Crystal	Case	Functional	Remark	Result
breakdown of SiH2(CH3)2 already adsorbed on cobalt (0001) into SiH2CH3* and CH3*	-	r2SCAN+rVV10//rev-vdW-DF2	the same calculation in rev-vdW-DF2 missed its lab check; the path may rise further; it probably has a faster way to split; only an estimate, as no saddle converged; further bonds break past the saddle	activation barrier from the adsorbed reactant 0.06 eV; energy of the transition state relative to the gas-phase reactant -0.30 eV
an O vacancy in amorphous Ga-Zn oxide (Ga:Zn = 2:1)	mean over samples	DD-PBE0	a learned potential made the glass; not checked against measurements	transition level below conduction band (+2/0, between each charge's most stable site) 0.81 eV